Calculated properties

With r2SCAN+rVV10, we obtain for Cr$_4$SnTe$_8$ (space group R-3m) a net magnetization of 0.84 Bohr magnetons per atom.
With DFT-r2SCAN, we obtain for Ga$_4$RhSr (space group Pmma) a real relative permittivity (n² − k²) at 633 nm of 0.26 and an ε$_2$ at 633 nm of 29.